Calculated properties

* Sn3Ge2Si (P3m1), Sb substituting for Si, 1 in 4: DFT (LDA) (remark: doubtful: it includes the strain energy of another functional's geometry) ΔE_sub 0.29 eV
* TiSnS2Te2 (P3m1), As substituting for S (next to 3 Sn), 1 in 8: PBE+D3(BJ) ΔE_sub 0.94 eV
* SnTiBa₂O₆ (P4mm, No. 99), nickel on the tin site, sublattice concentration 1/4: vdW-DF-cx (remark: doubtful: it includes the strain energy of another functional's geometry) ΔE_sub 3.67 eV
* Mg2SSe (R3m), In substituting for Mg (next to 3 S and 1 Se), 1 in 14: DFT-PBEsol ΔE_sub 2.57 eV